Simulation summary

With PBEsol+D3(BJ), we obtain for hexagonal close-packed argon (at 4 GPa) (remark: without LO-TO splitting) a highest Γ-point phonon frequency of 166 cm^-1.

Calculations on C54 titanium disilicide with DFT-r2SCAN yield an electron-phonon coupling constant λ of 0.297 and an electron mean free path (EMFP) at 300 K of 12.12 nm.

With DFT-PBEsol, we obtain for NaEu4Ba (space group #123) a calculated density of 5.188 g/cm^3, a mean distance to the closest neighbouring atom of 3.764 Å, a unit cell dimension a of 3.904 Å, a lattice parameter c of 16.13 Å and an average distance from the Na site to its 12 nearest neighbors of 3.797 Å.

Calculations on Zn4Mg2S2TeSe3 (space group #5) with DFT-r2SCAN yield a mean clamped-ion dielectric constant of 5.586 and a long-wavelength index of refraction (isotropic average) of 2.364.

With MVS, we obtain for CoIr2Ba (space group #160) a total magnetic moment per atom of 0.71 μB/atom.

With SevenNet-0+D3(BJ) (machine-learned potential), we obtain for NbTaO2Br4I2 (space group #8) (+1.6% uniaxial strain along [001]) (remark: without LO-TO splitting) a highest Γ-point phonon frequency of 337 cm^-1.

With DFT-PBEsol, we obtain for AuAg2Sr (space group #160) an enthalpy of formation of -0.31 eV atom⁻¹.

With WC, we obtain for ScKTe2 (space group #166) a direction-averaged hole mass mh (harmonic mean) of 0.279 m_e, a Hill-averaged shear modulus GH of 19.82 GPa, an E_VRH of 49.37 GPa, an elastic stiffness constant C11 of 63.04 GPa and an elastic stiffness constant C12 of 16.50 GPa.